Calculated properties

compound; space group; theory; formation energy [eV/atom]
TiCu4Al; No. 65; DFT-r2SCAN; -0.22